GGA-PBE gives K₃B₂Ta₂NbO₁₂ [Amm2] (remark: doubtful: it includes the strain energy of another functional's geometry) an energy of mixing from K3B2Ta3O12 and K3B2Nb3O12 in the P-62m structure of 0.038 meV/atom.